Simulation summary

amorphous SiO2 with 4.1 OH per nm², surface O atom (bonded to Si, and to Ti of the adsorbate; 0.5 Å below the adsorbate-free surface's top heavy atom; one of 2 alike) beside the adsorbed product of the step O-H* + O-TiBr3* → (O)2TiBr2* + HBr (earlier: TiBr4 binds at O-H and loses Br as HBr), coverage 0.69 per nm² by PBEsol ΔSCF on r²SCAN+rVV10 geometries (remark: its lab check passed, but had no case like this; one small patch, and a learned potential made the glass; the surface is metastable, as it has a lower form; the product may have lower forms) => O 1s BE (vs. E_vac of the adsorbate-free surface, one-point calibration to experiment) 537.35 eV, O 1s core-level shift with respect to the substrate line -0.81 eV
amorphous HfO2 bearing 6.7 OH groups per square nanometer, surface O atom (bonded to H and Hf, and to Mo of the adsorbate; 0.1 Å below the adsorbate-free surface's top heavy atom; one of 2 alike) beside intact adsorbed Mo(NMe2)4, areal coverage of 0.84 per square nanometer by HSE06 ΔSCF on r²SCAN+rVV10 geometries (remark: its lab check passed, but had no case like this; one small patch, and a learned potential made the glass; a lower magnetic state wasn't used; at best metastable, as a reacted form is lower) => O 1s BE (vs. E_vac of the adsorbate-free surface, one-point calibration to experiment) 536.02 eV, O 1s core-level shift with respect to the substrate line 1.67 eV